Q: What does evGW0 from r²SCAN give for Cs3Mg2Cl7 (space group I4/mmm)?
A: The evGW0 direct band gap is 8.48 eV.

Task: estimate the r²SCAN+rVV10 result for the MgN₂Ti (112̄0) surface (space group R3̄m).
Answer: semilocal IP 4.26 eV and electron affinity Eea calculated with a semilocal XC functional 3.64 eV

Q: What does DFT-r2SCAN give for the HNa₂O₅PZn (101̄) surface (space group P2₁/c)?
A: The E_surf is 0.6 J m⁻².

Q: What does DFT-HSE06 give for Ga₂Mg₂O₉Ti₂ (space group P3̄c1) (no spin)?
A: The computed bandgap energy is 4.8 eV.

Q: What does r²SCAN+U give for interstitial Mg in HoY3Fe4Ge8O28 (space group P1) (remark: 4f moments left out)?
A: The Mg-induced change in net cell magnetic moment (one atom added) is 2 μB.

Q: What does r²SCAN+rVV10 give for GePb₄S₄Te (space group R3m)?
A: The atomic volume is 26 Å^3/atom.

Task: estimate the DFT-r2SCAN result for neutral V_Zn in Al₂S₄Zn (space group Fd3̄m).
Answer: net moment change per monovacancy (ΔM_vac) 1.97 μB

Task: estimate the DFT-HSE06 result for OS₈ (space group Pca2₁).
Answer: computed minimum vertical gap between the valence and conduction bands 3.29 eV

Task: estimate the DFT-r2SCAN result for neutral V_O in Li₂O₂Pd (space group Immm) (O-rich).
Answer: formation energy 3.4 eV

Task: estimate the r²SCAN+U result for Li₁₆Mn₇O₄₈Te₈Zr (space group R3).
Answer: atomic volume 10 Å^3/atom

Q: What does DFT-r2SCAN give for Cs₂Ga₂O₇Sb₂ (space group P3̄m1)?
A: The total magnetic moment per atom is 0.0 μ_B/atom.

Task: estimate the DFT-r2SCAN result for Ta₄TiW₃ (space group Pmmm).
Answer: shear elastic modulus 79 GPa and E 212 GPa

Task: estimate the DFT-r2SCAN result for the Mg₆Ni (100) surface (space group P1̄) (no spin).
Answer: workfunction 3.6 eV

Task: estimate the DFT-HSE06 result for Ge₆₄Ni (space group R3̄m).
Answer: computed band gap with SOC 0.41 eV

Q: What does DFT-r2SCAN give for As₂CuSmZn (space group P3m1)?
A: The bulk modulus is 85 GPa.

Task: estimate the DFT-r2SCAN result for the N₃ReSr (110) surface (space group C2/c).
Answer: E_surf 0.6 J m⁻²